Relaxed structures from a DFT study of the ligand transfer F* + Si(CH3)4 → CH3* + SiF(CH3)3, which hands CH3 to a top Ga atom (originally bonded to 3 N and 3 F) on GaN(0001), with three F for every four top Ga atoms

They can include metastable forms and reference structures, such as a clean host or a free molecule. Learned potentials proposed many of the starting structures, and made any amorphous part.

A slab (C4F12Ga64H24N64Si), relaxed in r2SCAN+rVV10 with the first 76 atoms held:
169
Lattice="12.7081 0 0 -6.3541 11.0056 0 0 0 27.5" pbc="T T F"
H 1.577 0.924 6
H 4.777 0.924 6
H 7.931 0.924 6
H 11.131 0.924 6
H 0 3.655 6
H 6.354 3.655 6
H -1.6 6.427 6
H 1.6 6.427 6
H 4.754 6.427 6
H 7.954 6.427 6
H -3.177 9.158 6
H 3.177 9.158 6
N 1.592 0.915 7.02
N 4.763 0.915 7.02
N 7.946 0.915 7.02
N 11.117 0.915 7.02
N 0 3.672 7.02
N 3.177 3.668 6.953
N 6.354 3.672 7.02
N 9.531 3.668 6.953
N -1.585 6.418 7.02
N 1.586 6.418 7.02
N 4.769 6.418 7.02
N 7.94 6.418 7.02
N -3.177 9.175 7.02
N 0 9.171 6.953
N 3.177 9.175 7.02
N 6.354 9.171 6.953
Ga 0 1.834 7.64
Ga 6.354 1.834 7.64
Ga 3.177 1.913 7.603
Ga 9.531 1.913 7.603
Ga -1.657 4.546 7.603
Ga 1.657 4.546 7.603
Ga 4.697 4.546 7.603
Ga 8.011 4.546 7.603
Ga -3.177 7.337 7.64
Ga 3.177 7.337 7.64
Ga 0 7.416 7.603
Ga 6.354 7.416 7.603
Ga -4.834 10.049 7.603
Ga -1.52 10.049 7.603
Ga 1.52 10.049 7.603
Ga 4.834 10.049 7.603
N 0 1.834 9.559
N 3.177 1.834 9.559
N 6.354 1.834 9.559
N 9.531 1.834 9.559
N -1.589 4.586 9.559
N 1.589 4.586 9.559
N 4.766 4.586 9.559
N 7.943 4.586 9.559
N -3.177 7.337 9.559
N 0 7.337 9.559
N 3.177 7.337 9.559
N 6.354 7.337 9.559
N -4.766 10.088 9.559
N -1.589 10.088 9.559
N 1.589 10.088 9.559
N 4.766 10.088 9.559
Ga 1.589 0.917 10.197
Ga 4.766 0.917 10.197
Ga 7.943 0.917 10.197
Ga 11.12 0.917 10.197
Ga 0 3.668 10.197
Ga 3.177 3.668 10.197
Ga 6.354 3.668 10.197
Ga 9.531 3.668 10.197
Ga -1.589 6.42 10.197
Ga 1.588 6.42 10.197
Ga 4.765 6.42 10.197
Ga 7.943 6.42 10.197
Ga -3.177 9.171 10.197
Ga 0 9.171 10.197
Ga 3.177 9.171 10.197
Ga 6.354 9.171 10.197
N 1.589 0.929 12.136
N 4.739 0.937 12.148
N 7.913 0.926 12.141
N 11.081 0.906 12.135
N -0.023 3.632 12.111
N 3.189 3.665 12.137
N 1.612 6.415 12.109
N -3.149 9.145 12.127
N 0.027 9.168 12.111
N 3.179 9.155 12.141
N 6.357 9.186 12.137
N 6.352 3.678 12.16
N 9.509 3.681 12.155
N -1.577 6.403 12.151
N 4.775 6.441 12.156
N 7.967 6.44 12.177
Ga 1.569 4.571 12.696
Ga 0.033 7.331 12.739
Ga -4.737 10.089 12.725
Ga -1.556 10.088 12.709
Ga -0.03 1.8 12.771
Ga 6.329 1.842 12.811
Ga 9.498 1.846 12.799
Ga 3.149 1.857 12.832
Ga -1.587 4.555 12.791
Ga 4.761 4.608 12.808
Ga 7.929 4.606 12.844
Ga -3.134 7.331 12.844
Ga 3.171 7.331 12.831
Ga 6.368 7.362 12.818
Ga 1.604 10.093 12.778
Ga 4.753 10.08 12.793
N 1.519 4.538 14.572
N 0.087 7.343 14.647
N -4.669 10.092 14.628
N -1.496 10.084 14.62
N -0.076 1.748 14.687
N 9.458 1.855 14.738
N -1.563 4.517 14.748
N 1.617 10.099 14.71
N 6.272 1.825 14.773
N 4.738 4.634 14.752
N 7.905 4.633 14.822
N 3.133 7.318 14.793
N 6.387 7.415 14.771
N 4.746 10.064 14.752
N 3.113 1.884 14.859
N -3.038 7.352 14.87
Ga 4.67 0.859 15.29
Ga 0.058 3.568 15.321
Ga -1.395 6.344 15.325
Ga 0.053 9.152 15.279
Ga -3.084 9.27 15.292
Ga 6.424 9.291 15.296
Ga 7.891 0.918 15.374
Ga 11.043 0.907 15.364
Ga 6.295 3.677 15.411
Ga 9.509 3.676 15.407
Ga 3.093 3.793 15.37
Ga 1.565 6.273 15.38
Ga 4.77 6.464 15.422
Ga 3.155 9.156 15.41
Ga 1.489 0.891 15.467
Ga 7.976 6.488 15.453
F -2.894 10.763 16.641
F 1.172 2.776 16.69
F 2.753 5.197 16.691
F -0.043 5.771 16.657
F -5.901 10.669 16.707
F -0.159 8.943 17.038
F 7.7 0.738 17.121
F 10.812 0.97 17.125
F 5.886 3.506 17.123
F 9.647 3.926 17.145
F 4.94 6.903 17.142
F 8.033 7.044 17.134
H 3.477 10.273 17.398
H 3.714 8.373 17.518
H 1.981 9.149 17.547
C 3.066 9.258 17.494
H 5.589 10.403 19.093
H 5.674 8.641 19.296
H 9.248 0.873 19.415
Si 3.349 9.465 19.474
C 5.19 9.554 19.653
H 1.411 10.974 19.697
H 3.07 7.028 19.757
C 8.826 0.016 19.943
H 1.53 7.873 19.992
C 2.604 7.92 20.182
H 5.461 9.689 20.703
H 8.924 0.189 21.018
H 2.753 7.89 21.264

A slab (C4F12Ga64H24N64Si), relaxed in r2SCAN+rVV10 with the first 76 atoms held:
169
Lattice="12.7081 0 0 -6.3541 11.0056 0 0 0 27.5" pbc="T T F"
H 1.577 0.924 6
H 4.777 0.924 6
H 7.931 0.924 6
H 11.131 0.924 6
H 0 3.655 6
H 6.354 3.655 6
H -1.6 6.427 6
H 1.6 6.427 6
H 4.754 6.427 6
H 7.954 6.427 6
H -3.177 9.158 6
H 3.177 9.158 6
N 1.592 0.915 7.02
N 4.763 0.915 7.02
N 7.946 0.915 7.02
N 11.117 0.915 7.02
N 0 3.672 7.02
N 3.177 3.668 6.953
N 6.354 3.672 7.02
N 9.531 3.668 6.953
N -1.585 6.418 7.02
N 1.586 6.418 7.02
N 4.769 6.418 7.02
N 7.94 6.418 7.02
N -3.177 9.175 7.02
N 0 9.171 6.953
N 3.177 9.175 7.02
N 6.354 9.171 6.953
Ga 0 1.834 7.64
Ga 6.354 1.834 7.64
Ga 3.177 1.913 7.603
Ga 9.531 1.913 7.603
Ga -1.657 4.546 7.603
Ga 1.657 4.546 7.603
Ga 4.697 4.546 7.603
Ga 8.011 4.546 7.603
Ga -3.177 7.337 7.64
Ga 3.177 7.337 7.64
Ga 0 7.416 7.603
Ga 6.354 7.416 7.603
Ga -4.834 10.049 7.603
Ga -1.52 10.049 7.603
Ga 1.52 10.049 7.603
Ga 4.834 10.049 7.603
N 0 1.834 9.559
N 3.177 1.834 9.559
N 6.354 1.834 9.559
N 9.531 1.834 9.559
N -1.589 4.586 9.559
N 1.589 4.586 9.559
N 4.766 4.586 9.559
N 7.943 4.586 9.559
N -3.177 7.337 9.559
N 0 7.337 9.559
N 3.177 7.337 9.559
N 6.354 7.337 9.559
N -4.766 10.088 9.559
N -1.589 10.088 9.559
N 1.589 10.088 9.559
N 4.766 10.088 9.559
Ga 1.589 0.917 10.197
Ga 4.766 0.917 10.197
Ga 7.943 0.917 10.197
Ga 11.12 0.917 10.197
Ga 0 3.668 10.197
Ga 3.177 3.668 10.197
Ga 6.354 3.668 10.197
Ga 9.531 3.668 10.197
Ga -1.589 6.42 10.197
Ga 1.588 6.42 10.197
Ga 4.765 6.42 10.197
Ga 7.943 6.42 10.197
Ga -3.177 9.171 10.197
Ga 0 9.171 10.197
Ga 3.177 9.171 10.197
Ga 6.354 9.171 10.197
N 4.755 0.902 12.128
N 7.936 0.904 12.127
N 9.498 3.644 12.12
N 0.01 3.66 12.131
N 6.347 3.696 12.111
N -1.59 6.422 12.13
N 1.602 6.413 12.137
N 4.766 6.43 12.149
N 7.964 6.433 12.144
N 0.006 9.158 12.139
N 3.18 9.181 12.131
N 6.36 9.188 12.141
N 1.583 0.929 12.171
N 11.118 0.936 12.16
N 3.18 3.65 12.153
N -3.175 9.157 12.158
Ga 6.345 1.854 12.696
Ga -1.612 4.565 12.696
Ga -0.007 1.846 12.845
Ga 3.188 1.817 12.835
Ga 9.506 1.823 12.812
Ga 1.597 4.579 12.793
Ga 4.758 4.579 12.769
Ga 7.938 4.595 12.784
Ga -3.157 7.329 12.84
Ga 0.01 7.324 12.785
Ga 3.166 7.363 12.776
Ga 6.377 7.357 12.758
Ga -4.756 10.095 12.816
Ga -1.578 10.072 12.794
Ga 1.588 10.077 12.792
Ga 4.765 10.101 12.8
N 6.332 1.92 14.578
N -1.667 4.525 14.582
N 1.602 4.567 14.736
N 4.75 4.609 14.739
N 7.924 4.607 14.709
N 0.023 7.303 14.718
N 3.175 7.378 14.729
N 6.375 7.356 14.713
N -1.559 10.068 14.739
N 1.589 10.073 14.737
N 4.767 10.11 14.726
N 3.24 1.798 14.814
N 9.44 1.8 14.785
N -0.02 1.89 14.835
N -3.117 7.296 14.83
N -4.746 10.09 14.761
Ga 4.768 6.451 15.097
Ga 4.897 0.889 15.308
Ga 7.789 0.901 15.275
Ga 6.356 3.698 15.343
Ga 9.48 3.657 15.341
Ga -0.058 3.783 15.303
Ga -1.502 6.296 15.298
Ga 1.6 0.92 15.447
Ga 11.081 0.928 15.416
Ga 3.179 3.654 15.422
Ga 1.59 6.397 15.416
Ga 7.953 6.409 15.411
Ga 0.009 9.142 15.416
Ga -3.154 9.168 15.42
Ga 3.187 9.214 15.444
Ga 6.36 9.201 15.361
F 6.379 0.482 16.636
F -0.4 5.263 16.627
F 6.369 3.395 17.07
F 9.759 3.838 17.066
F 2.098 6.392 17.114
F 7.685 6.39 17.142
F 0.237 8.736 17.119
F 6.194 9.081 17.119
F 10.848 0.793 17.159
F 1.536 0.972 17.193
F 3.229 3.68 17.169
F -2.98 9.251 17.16
H 2.665 8.189 17.466
C 3.214 9.14 17.483
H 4.31 9.222 17.457
H 2.667 10.023 17.799
H 5.579 7.082 18.409
H 4.062 6.118 18.483
C 4.676 6.869 18.988
Si 3.715 8.407 19.357
H 5.62 9.952 19.524
H 1.497 7.372 19.583
H 5.014 6.417 19.926
C 2.069 8.113 20.145
C 4.708 9.776 20.099
H 4.145 10.71 20.136
H 1.478 9.029 20.203
H 4.993 9.512 21.121
H 2.21 7.737 21.162

A slab (C4F12Ga64H24N64Si), relaxed in r2SCAN+rVV10 with the first 76 atoms held:
169
Lattice="12.7081 0 0 -6.3541 11.0056 0 0 0 27.5" pbc="T T F"
H 1.577 0.924 6
H 4.777 0.924 6
H 7.931 0.924 6
H 11.131 0.924 6
H 0 3.655 6
H 6.354 3.655 6
H -1.6 6.427 6
H 1.6 6.427 6
H 4.754 6.427 6
H 7.954 6.427 6
H -3.177 9.158 6
H 3.177 9.158 6
N 1.592 0.915 7.02
N 4.763 0.915 7.02
N 7.946 0.915 7.02
N 11.117 0.915 7.02
N 0 3.672 7.02
N 3.177 3.668 6.953
N 6.354 3.672 7.02
N 9.531 3.668 6.953
N -1.585 6.418 7.02
N 1.586 6.418 7.02
N 4.769 6.418 7.02
N 7.94 6.418 7.02
N -3.177 9.175 7.02
N 0 9.171 6.953
N 3.177 9.175 7.02
N 6.354 9.171 6.953
Ga 0 1.834 7.64
Ga 6.354 1.834 7.64
Ga 3.177 1.913 7.603
Ga 9.531 1.913 7.603
Ga -1.657 4.546 7.603
Ga 1.657 4.546 7.603
Ga 4.697 4.546 7.603
Ga 8.011 4.546 7.603
Ga -3.177 7.337 7.64
Ga 3.177 7.337 7.64
Ga 0 7.416 7.603
Ga 6.354 7.416 7.603
Ga -4.834 10.049 7.603
Ga -1.52 10.049 7.603
Ga 1.52 10.049 7.603
Ga 4.834 10.049 7.603
N 0 1.834 9.559
N 3.177 1.834 9.559
N 6.354 1.834 9.559
N 9.531 1.834 9.559
N -1.589 4.586 9.559
N 1.589 4.586 9.559
N 4.766 4.586 9.559
N 7.943 4.586 9.559
N -3.177 7.337 9.559
N 0 7.337 9.559
N 3.177 7.337 9.559
N 6.354 7.337 9.559
N -4.766 10.088 9.559
N -1.589 10.088 9.559
N 1.589 10.088 9.559
N 4.766 10.088 9.559
Ga 1.589 0.917 10.197
Ga 4.766 0.917 10.197
Ga 7.943 0.917 10.197
Ga 11.12 0.917 10.197
Ga 0 3.668 10.197
Ga 3.177 3.668 10.197
Ga 6.354 3.668 10.197
Ga 9.531 3.668 10.197
Ga -1.589 6.42 10.197
Ga 1.588 6.42 10.197
Ga 4.765 6.42 10.197
Ga 7.943 6.42 10.197
Ga -3.177 9.171 10.197
Ga 0 9.171 10.197
Ga 3.177 9.171 10.197
Ga 6.354 9.171 10.197
N 4.753 0.903 12.126
N 7.935 0.904 12.126
N 9.501 3.644 12.12
N 0.013 3.663 12.132
N 6.349 3.696 12.111
N -1.586 6.424 12.131
N 1.604 6.413 12.136
N 4.768 6.427 12.149
N 7.967 6.432 12.143
N 0.004 9.157 12.14
N 3.179 9.183 12.131
N 6.356 9.187 12.14
N 1.581 0.925 12.172
N 11.118 0.937 12.16
N 3.181 3.649 12.156
N -3.181 9.159 12.158
Ga 6.343 1.854 12.693
Ga -1.61 4.566 12.698
Ga -0.005 1.849 12.841
Ga 3.185 1.816 12.833
Ga 9.505 1.823 12.809
Ga 1.6 4.581 12.799
Ga 4.761 4.576 12.774
Ga 7.941 4.595 12.783
Ga -3.155 7.331 12.838
Ga 0.015 7.323 12.786
Ga 3.169 7.363 12.771
Ga 6.38 7.355 12.759
Ga -4.764 10.091 12.825
Ga -1.583 10.072 12.787
Ga 1.586 10.077 12.792
Ga 4.765 10.101 12.802
N 6.327 1.918 14.574
N -1.663 4.53 14.585
N 1.607 4.572 14.744
N 4.756 4.604 14.749
N 7.93 4.605 14.708
N 0.035 7.304 14.722
N 3.183 7.378 14.718
N 6.381 7.351 14.71
N -1.57 10.069 14.729
N 1.584 10.07 14.739
N 4.763 10.116 14.729
N 3.232 1.792 14.812
N 9.438 1.799 14.781
N -0.019 1.897 14.827
N -3.111 7.3 14.827
N -4.763 10.083 14.774
Ga 4.773 6.452 15.096
Ga 4.89 0.888 15.301
Ga 7.785 0.901 15.271
Ga 6.364 3.693 15.347
Ga 9.484 3.657 15.343
Ga -0.054 3.787 15.306
Ga -1.496 6.302 15.298
Ga 1.593 0.918 15.448
Ga 11.085 0.937 15.4
Ga 3.181 3.649 15.424
Ga 1.604 6.401 15.439
Ga 7.959 6.409 15.406
Ga -0.004 9.143 15.396
Ga -3.161 9.169 15.42
Ga 3.193 9.2 15.434
Ga 6.345 9.19 15.391
F 6.366 0.478 16.632
F -0.384 5.277 16.627
F 6.465 3.349 17.065
F 9.812 3.785 17.064
F 7.752 6.374 17.142
F 2.164 6.452 17.113
F 0.117 8.763 17.125
F 6.032 8.977 17.114
F 10.878 0.861 17.16
F 1.486 0.963 17.191
F 3.245 3.629 17.17
F -3.003 9.287 17.16
H 2.035 9.082 17.491
C 3.122 9.222 17.476
H 3.608 10.208 17.481
H 3.749 8.354 17.663
H 7.334 0.079 18.961
H 8.843 1.017 19.024
C 8.286 0.196 19.483
Si 2.908 9.629 19.476
H 5.17 10.592 19.538
H 1.003 8.086 19.633
H 2.521 7.231 19.923
H 5.214 8.875 19.939
C 1.982 8.161 20.111
C 4.647 9.798 20.075
H 8.058 0.49 20.511
H 4.651 10.044 21.14
H 1.83 8.254 21.19

A slab (CF11Ga64H15N64), relaxed in r2SCAN+rVV10 with the first 76 atoms held:
155
Lattice="12.7081 0 0 -6.3541 11.0056 0 0 0 27.5" pbc="T T F"
H 1.577 0.924 6
H 4.777 0.924 6
H 7.931 0.924 6
H 11.131 0.924 6
H 0 3.655 6
H 6.354 3.655 6
H -1.6 6.427 6
H 1.6 6.427 6
H 4.754 6.427 6
H 7.954 6.427 6
H -3.177 9.158 6
H 3.177 9.158 6
N 1.592 0.915 7.02
N 4.763 0.915 7.02
N 7.946 0.915 7.02
N 11.117 0.915 7.02
N 0 3.672 7.02
N 3.177 3.668 6.953
N 6.354 3.672 7.02
N 9.531 3.668 6.953
N -1.585 6.418 7.02
N 1.586 6.418 7.02
N 4.769 6.418 7.02
N 7.94 6.418 7.02
N -3.177 9.175 7.02
N 0 9.171 6.953
N 3.177 9.175 7.02
N 6.354 9.171 6.953
Ga 0 1.834 7.64
Ga 6.354 1.834 7.64
Ga 3.177 1.913 7.603
Ga 9.531 1.913 7.603
Ga -1.657 4.546 7.603
Ga 1.657 4.546 7.603
Ga 4.697 4.546 7.603
Ga 8.011 4.546 7.603
Ga -3.177 7.337 7.64
Ga 3.177 7.337 7.64
Ga 0 7.416 7.603
Ga 6.354 7.416 7.603
Ga -4.834 10.049 7.603
Ga -1.52 10.049 7.603
Ga 1.52 10.049 7.603
Ga 4.834 10.049 7.603
N 0 1.834 9.559
N 3.177 1.834 9.559
N 6.354 1.834 9.559
N 9.531 1.834 9.559
N -1.589 4.586 9.559
N 1.589 4.586 9.559
N 4.766 4.586 9.559
N 7.943 4.586 9.559
N -3.177 7.337 9.559
N 0 7.337 9.559
N 3.177 7.337 9.559
N 6.354 7.337 9.559
N -4.766 10.088 9.559
N -1.589 10.088 9.559
N 1.589 10.088 9.559
N 4.766 10.088 9.559
Ga 1.589 0.917 10.197
Ga 4.766 0.917 10.197
Ga 7.943 0.917 10.197
Ga 11.12 0.917 10.197
Ga 0 3.668 10.197
Ga 3.177 3.668 10.197
Ga 6.354 3.668 10.197
Ga 9.531 3.668 10.197
Ga -1.589 6.42 10.197
Ga 1.588 6.42 10.197
Ga 4.765 6.42 10.197
Ga 7.943 6.42 10.197
Ga -3.177 9.171 10.197
Ga 0 9.171 10.197
Ga 3.177 9.171 10.197
Ga 6.354 9.171 10.197
N 4.771 0.904 12.105
N 7.936 0.891 12.147
N -0.03 3.669 12.126
N 3.179 3.654 12.103
N 6.339 3.673 12.119
N 1.629 6.407 12.132
N 4.778 6.44 12.118
N 0.019 9.135 12.128
N 3.19 9.167 12.143
N 6.366 9.218 12.136
N 1.584 0.948 12.153
N 11.103 0.929 12.165
N 9.494 3.651 12.153
N -1.601 6.435 12.171
N 7.973 6.425 12.165
N -3.19 9.158 12.17
Ga 6.341 1.833 12.743
Ga 1.594 4.552 12.736
Ga 4.737 4.597 12.735
Ga 6.368 7.376 12.721
Ga -1.567 10.078 12.736
Ga -0.017 1.85 12.813
Ga 3.212 1.84 12.788
Ga 9.499 1.819 12.831
Ga -1.626 4.583 12.769
Ga 7.909 4.579 12.796
Ga 0.041 7.301 12.781
Ga 3.205 7.348 12.814
Ga 1.595 10.049 12.805
Ga -4.758 10.132 12.819
Ga 4.76 10.095 12.825
Ga -3.171 7.346 12.887
N 1.591 4.488 14.636
N 4.692 4.628 14.637
N 6.376 7.433 14.625
N -1.519 10.062 14.627
N 3.29 1.842 14.702
N 6.325 1.859 14.65
N -1.685 4.578 14.694
N 0.133 7.239 14.723
N 9.432 1.797 14.832
N -0.04 1.887 14.785
N 7.839 4.57 14.763
N 3.253 7.337 14.775
N 1.587 10.003 14.761
N 4.761 10.102 14.769
N -4.739 10.204 14.794
N -3.178 7.349 15.03
Ga 7.789 0.829 15.291
Ga 6.179 3.654 15.3
Ga -0.03 3.767 15.306
Ga 1.744 6.262 15.306
Ga 4.869 6.402 15.277
Ga -0.032 9.084 15.331
Ga 6.382 9.234 15.346
Ga 4.815 0.851 15.425
Ga 11.089 0.921 15.404
Ga 1.658 1.101 15.356
Ga 9.45 3.668 15.37
Ga -1.448 6.384 15.441
Ga 7.806 6.401 15.352
Ga -3.105 9.331 15.414
Ga 3.182 3.655 15.493
Ga 3.201 9.158 15.556
F 6.261 5.862 16.638
F 6.482 0.329 16.683
F 1.823 2.548 16.696
F 4.928 3.026 16.674
F -0.223 5.299 16.664
F 2.877 5.365 16.681
F -2.839 10.831 16.698
F -1.029 8.385 16.767
F 9.408 4.025 17.107
F 6.689 8.896 17.066
F 11.161 0.976 17.168
C 3.113 9.091 17.503
H 2.219 8.562 17.845
H 3.989 8.579 17.908
H 3.103 10.096 17.929

A slab (C4F12Ga64H24N64Si), relaxed in r2SCAN+rVV10 with the first 76 atoms held:
169
Lattice="12.7081 0 0 -6.3541 11.0056 0 0 0 27.5" pbc="T T F"
H 1.577 0.924 6
H 4.777 0.924 6
H 7.931 0.924 6
H 11.131 0.924 6
H 0 3.655 6
H 6.354 3.655 6
H -1.6 6.427 6
H 1.6 6.427 6
H 4.754 6.427 6
H 7.954 6.427 6
H -3.177 9.158 6
H 3.177 9.158 6
N 1.592 0.915 7.02
N 4.763 0.915 7.02
N 7.946 0.915 7.02
N 11.117 0.915 7.02
N 0 3.672 7.02
N 3.177 3.668 6.953
N 6.354 3.672 7.02
N 9.531 3.668 6.953
N -1.585 6.418 7.02
N 1.586 6.418 7.02
N 4.769 6.418 7.02
N 7.94 6.418 7.02
N -3.177 9.175 7.02
N 0 9.171 6.953
N 3.177 9.175 7.02
N 6.354 9.171 6.953
Ga 0 1.834 7.64
Ga 6.354 1.834 7.64
Ga 3.177 1.913 7.603
Ga 9.531 1.913 7.603
Ga -1.657 4.546 7.603
Ga 1.657 4.546 7.603
Ga 4.697 4.546 7.603
Ga 8.011 4.546 7.603
Ga -3.177 7.337 7.64
Ga 3.177 7.337 7.64
Ga 0 7.416 7.603
Ga 6.354 7.416 7.603
Ga -4.834 10.049 7.603
Ga -1.52 10.049 7.603
Ga 1.52 10.049 7.603
Ga 4.834 10.049 7.603
N 0 1.834 9.559
N 3.177 1.834 9.559
N 6.354 1.834 9.559
N 9.531 1.834 9.559
N -1.589 4.586 9.559
N 1.589 4.586 9.559
N 4.766 4.586 9.559
N 7.943 4.586 9.559
N -3.177 7.337 9.559
N 0 7.337 9.559
N 3.177 7.337 9.559
N 6.354 7.337 9.559
N -4.766 10.088 9.559
N -1.589 10.088 9.559
N 1.589 10.088 9.559
N 4.766 10.088 9.559
Ga 1.589 0.917 10.197
Ga 4.766 0.917 10.197
Ga 7.943 0.917 10.197
Ga 11.12 0.917 10.197
Ga 0 3.668 10.197
Ga 3.177 3.668 10.197
Ga 6.354 3.668 10.197
Ga 9.531 3.668 10.197
Ga -1.589 6.42 10.197
Ga 1.588 6.42 10.197
Ga 4.765 6.42 10.197
Ga 7.943 6.42 10.197
Ga -3.177 9.171 10.197
Ga 0 9.171 10.197
Ga 3.177 9.171 10.197
Ga 6.354 9.171 10.197
N 1.587 0.923 12.143
N 4.752 0.92 12.132
N 6.363 3.685 12.14
N -1.577 6.409 12.127
N 1.619 6.404 12.124
N 4.763 6.421 12.14
N 7.935 6.441 12.141
N -3.167 9.152 12.089
N 0.016 9.17 12.118
N 3.173 9.172 12.144
N 6.324 9.184 12.124
N 7.939 0.914 12.159
N 11.104 0.934 12.165
N 3.184 3.639 12.163
N -0.001 3.653 12.156
N 9.525 3.69 12.172
Ga -3.164 7.34 12.75
Ga 0.031 7.33 12.719
Ga -4.757 10.066 12.705
Ga -1.591 10.072 12.725
Ga -0.001 1.817 12.838
Ga 3.172 1.804 12.837
Ga 6.336 1.847 12.756
Ga 9.517 1.858 12.826
Ga -1.576 4.587 12.815
Ga 1.594 4.574 12.782
Ga 4.765 4.59 12.786
Ga 7.936 4.622 12.822
Ga 3.186 7.348 12.816
Ga 6.337 7.363 12.782
Ga 1.591 10.068 12.811
Ga 4.743 10.099 12.828
N 0.078 7.327 14.631
N -4.714 10.002 14.578
N -1.611 10.037 14.611
N 6.297 1.867 14.679
N 1.612 4.563 14.729
N 4.751 4.585 14.739
N -3.125 7.333 14.672
N 3.189 7.35 14.745
N 6.314 7.399 14.734
N 0.021 1.795 14.796
N 9.458 1.882 14.812
N -1.551 4.622 14.792
N 7.912 4.69 14.792
N 1.556 10.053 14.793
N 4.733 10.102 14.771
N 3.174 1.77 14.879
Ga 7.835 0.899 15.22
Ga -1.522 6.516 15.247
Ga 3.182 3.642 15.284
Ga 1.623 6.411 15.326
Ga 7.947 6.577 15.332
Ga -0.097 9.136 15.314
Ga 6.396 9.266 15.31
Ga 1.568 0.718 15.406
Ga 4.804 0.776 15.388
Ga 0.027 3.646 15.396
Ga 6.347 3.691 15.362
Ga 9.513 3.751 15.439
Ga 4.759 6.434 15.365
Ga -3.171 9.157 15.413
Ga 11.101 0.918 15.457
Ga 3.179 9.156 15.576
F -1.371 8.172 16.597
F 6.093 0.142 16.675
F 8.104 7.934 16.689
F -5.958 10.675 16.683
F -3.175 10.658 16.665
F 6.336 3.374 17.1
F 9.515 4.302 17.12
F 4.912 6.361 17.129
F 1.346 6.506 17.072
F 10.76 1.145 17.173
F 0.213 3.616 17.152
F 3.216 3.711 17.227
C 3.132 9.181 17.523
H 3.994 8.643 17.924
H 2.236 8.671 17.881
H 3.159 10.206 17.894
H 2.622 1.031 18.502
H 1.071 1.923 18.502
Si 2.971 3.441 18.927
C 2.055 1.841 18.967
H 1.059 4.975 19.073
H 5.226 2.461 19.204
H 5.262 4.218 19.336
H 2.592 5.83 19.29
C 2.049 4.912 19.522
C 4.685 3.327 19.587
H 1.895 1.547 20.009
H 1.943 4.842 20.608
H 4.636 3.244 20.677
